| formula | symmetry | system | functional | remark | result |
|---|---|---|---|---|---|
| (10-10) BaNaP surface | P-62m, No. 189 | 13.6-Å-thick slab | PBE | - | calculated bandgap energy 0.60 eV |
| MgZn2Te3 | Imm2 | (100) surface, 8.7 Å film | WC | - | CBM depth below vacuum 3.38 eV |
| SnSi5Ge6 | P3m1 | Ga substituting for Si (site 3 of 5), 1 in 15 | PBE | - | ΔE_sub -0.18 eV |
| zirconium monogermanide | Fm-3m, No. 225 | - | PET-OMat-S (machine-learned potential) | - | formation energy per atom -0.75 eV atom⁻¹ |
| CHfTi | Cmmm, No. 65 | - | r2SCAN | - | lattice parameter a 7.065 Å; unit-cell edge length b 7.667 Å; cell parameter along the c axis 3.252 Å |
| HfS4Sn | P2/m, No. 10 | - | r²SCAN+D3(BJ) | - | average spacing between neighboring layers 5.915 Å |
| AlB2-type ZrB2 | P6/mmm | (11-20) surface, 4.7 Å film | RPBE | doubtful: the k-mesh, or the interpolation on it, may be too coarse | N(E) within ~0.2 eV of EF 0.342 states/eV per atom |
| Ge3N8Si3 | R-3m, No. 166 | - | revPBE | - | harmonic mean of the directional hole effective masses 0.661 m_0 |